{"formula": "Y4IrAg3", "sg": "P4/mmm, no. 123", "case": "(110) facet, 7.4-Å-thick slab", "xc": "DFT (PBEsol)", "surface formation energy [J/m2]": 1.13}
{"formula": "Ti3Ir2Zn3", "sg": "P-62m, no. 189", "case": "(10-10) facet, 12.0-Å-thick slab", "xc": "DFT (PBEsol)", "workfunction [eV]": 4.18}
{"formula": "HfZr2V2N5", "sg": "R-3m, no. 166", "case": "neutral N vacancy (next to 6 Zr), relative to the pure elements, supercell of 40 atoms", "xc": "DFT (PBEsol)", "remark": "doubtful", "energy of formation [eV]": 3.31}
{"formula": "V2CdBr6", "case": "nanosheet", "xc": "hybrid DFT (HSE06)", "electron affinity [eV]": 3.02}
{"formula": "ZnAlAsS", "sg": "R3m", "case": "Cd substituting for Al, 1 in 16", "xc": "hybrid DFT (HSE06)", "remark": "doubtful: the k-mesh, or the interpolation on it, may be too coarse", "theoretical widest gap in the density of states around EF [eV]": 1.661, "cell spin magnetic moment [μB]": 1, "maximum local spin moment [μB]": 0.088}
{"formula": "BaMg6Sn2", "sg": "P4/mmm, no. 123", "case": "neutral antisite Sn on the Mg sublattice (14-fold site), relative to the pure elements, supercell of 36 atoms", "xc": "PET-OMAD-S (machine-learned potential)", "energy of formation [eV]": -0.41}
{"formula": "Ba2Pt2Ga2SnPbGe2", "sg": "C2, no. 5", "xc": "optB88-vdW", "theoretical energy band gap [eV]": 0.00}
{"formula": "AgCrP2S6", "sg": "P2/c, no. 13", "case": "Cd-on-Ag substitution, 1-in-4 replacement", "xc": "DFT (r2SCAN)", "remark": "not the ground state", "cell spin magnetic moment [μB]": 11, "maximum local spin moment [μB]": 2.736}
{"formula": "Ba3Au2Ge4", "sg": "C2/m, no. 12", "case": "(001) facet, 9.0-Å-thick slab", "xc": "optB88-vdW", "workfunction [eV]": 3.37}
{"formula": "B2 CoAl", "sg": "Pm-3m", "case": "Si substituting for Al, 1 in 16", "xc": "OFR2", "remark": "doubtful: it includes the strain energy of another functional's geometry", "substitutional energy [eV]": 0.17}
{"formula": "Ba2SrS3", "sg": "Immm, no. 71", "xc": "DFT (PBEsol)", "formation energy per atom [eV/atom]": -2.16}
{"formula": "MgNiN", "sg": "P4/mmm, no. 123", "xc": "DFT (r2SCAN)", "remark": "doubtful", "net spin moment [μ_B/atom]": 0.27}
{"formula": "MgHgS2", "sg": "R-3m, no. 166", "case": "(11-20) facet, 7.9-Å-thick slab", "xc": "DFT (r2SCAN)", "electron affinity [eV]": 3.95}
{"formula": "NaCuZrTe3", "sg": "Pnma, no. 62", "case": "(100) facet, 22.1-Å-thick slab", "xc": "HISS", "theoretical minimum vertical band gap [eV]": 0.756}
{"formula": "Rh3Cu", "sg": "R-3m, no. 166", "case": "(11-20) facet, 13.3-Å-thick slab", "xc": "DFT (r2SCAN)", "⟨dNN⟩ [angstrom]": 2.578, "film thickness t from the outermost nuclear positions [angstrom]": 11.84, "shortest interatomic distance [angstrom]": 2.500}
{"formula": "Y2Ni6B", "sg": "Fm-3m, no. 225", "xc": "MACE-MPA-0 (machine-learned potential)", "remark": "doubtful: the cell is unstable against strain in DFT", "arithmetic mean of the Voigt and Reuss shear moduli [GPa]": 34.21, "Young's modulus E in the Hill approximation [GPa]": 94.10, "elastic constant C11 [GPa]": 177.7, "elastic constant C12 [GPa]": 99.96, "elastic constant C44 [GPa]": 31.42, "ν (Hill average)": 0.375}
{"formula": "HfZr3N4", "sg": "P4/mmm, no. 123", "xc": "PET-OMAD-S (machine-learned potential)", "volume [Å³ per atom]": 11.7}
{"formula": "Mg2Zr6Co3Ru5", "sg": "Pm, no. 6", "xc": "DFT (r2SCAN)", "average distance between Ru and its 8 nearest neighbours [angstrom]": 2.769, "average distance between Co and its 8 nearest neighbours [angstrom]": 2.750}
{"formula": "RbNaMgO2", "case": "film with its surfaces parallel to the (001) planes, with a thickness of about 9 Å, orientation given in the ordered crystal's own axes", "xc": "DFT (PBEsol)", "E_vac − E_VBM [eV]": 3.51}
{"formula": "RhPd5", "sg": "P4/mmm, no. 123", "xc": "SevenNet-0 (machine-learned potential)", "volume [Å³ per atom]": 15.2}
{"formula": "RhCo5Ni", "sg": "R3m, no. 160", "case": "(11-20) facet, 6.3-Å-thick slab", "xc": "DFT (r2SCAN)", "theoretical energy band gap [eV]": 0.00}
{"formula": "IrF4", "sg": "Fdd2, no. 43", "xc": "DFT (LDA)", "N(E) within ~0.2 eV of EF [states/eV per atom]": 0.935}
{"formula": "Rh5Si3", "sg": "Pbam, no. 55", "case": "(010) facet, 10.1-Å-thick slab", "xc": "WC", "N(E) within ~0.2 eV of EF [states/eV per atom]": 0.587}
{"formula": "AgBiW2O8", "sg": "C2/m, no. 12", "case": "neutral Bi self-interstitial, relative to the pure elements, supercell of 24 atoms", "xc": "DFT (PBEsol)", "energy of formation [eV]": 2.94}
{"formula": "Bi2OS2", "sg": "Cmc21, no. 36", "case": "neutral S vacancy (9-fold site), relative to the pure elements, supercell of 30 atoms", "xc": "hybrid DFT (HSE06)", "remark": "doubtful: it includes the strain energy of another functional's geometry", "energy of formation [eV]": 2.14}
{"formula": "Ti2Rh", "sg": "I4/mmm, no. 139", "case": "Ca-on-Rh substitution, 1-in-9 replacement", "xc": "DFT (r2SCAN)", "N(E) within ~0.4 eV of EF [states/eV per atom]": 0.733}
{"formula": "Hf3Co4Ge2Si2", "sg": "Immm", "case": "neutral Ge vacancy, 33-atom cell, from the pure elements", "xc": "DFT (r2SCAN)", "energy of formation [eV]": 2.95}
{"formula": "Cs2MnBr6", "sg": "Fm-3m, no. 225", "case": "(110) facet, 11.2-Å-thick slab", "xc": "r²SCAN+rVV10", "E_vac − E_VBM [eV]": 6.54}
{"formula": "CrSb3Se8", "sg": "R-3m", "xc": "revTPSS", "N(E) within ~0.4 eV of EF [states/eV per atom]": 0.311, "spin polarization ratio near the Fermi energy [%]": -0.35, "maximum local spin moment [μB]": 2.662}
{"formula": "Ag2Cu2TiS4", "sg": "I-42m, no. 121", "case": "Al-on-Ti substitution, 1-in-4 replacement", "xc": "r²SCANh", "theoretical widest gap in the density of states around EF [eV]": 2.048, "theoretical electronic gap between occupied and empty levels [eV]": 0.000, "maximum local spin moment [μB]": 0.102}
{"formula": "Fe2Co2Ge", "sg": "R-3m, no. 166", "case": "(0001) facet, 4.1-Å-thick slab", "xc": "PBEsol+DMFT", "largest persistent d-electron local moment in the paramagnet [μB]": 2.748, "max. instantaneous d moment [μB]": 2.871}
{"formula": "NaLaSe2", "sg": "R-3m, no. 166", "xc": "TASK", "theoretical energy band gap [eV]": 3.44}